{"compound": "C49 TiSi2", "system": "(001) facet, d_slab = 3.6 Å", "experimental value": "TiSi2 (Fddd): work function = 3.95 eV", "method": "PBE", "work function [eV]": 4.10}
{"compound": "half-Heusler LuNiSb", "space_group": "F-43m", "system": "neutral v_Ni, cell size N_atoms = 24", "method": "AM05", "calculated gap between filled and empty levels [eV]": 0.000}
{"compound": "Mo2CoS4", "space_group": "C2/m", "system": "(100) facet, d_slab = 11.3 Å", "method": "PBE", "density of states within about 0.2 eV of the Fermi level [states/eV per atom]": 0.613}
{"compound": "HfSn2GeO8", "space_group": "Immm", "system": "neutral v_Sn, vs. pure elements, 24 atoms/cell", "method": "AM05", "remark": "doubtful: it includes the strain energy of another functional's geometry", "defect formation energy [eV]": 10.63}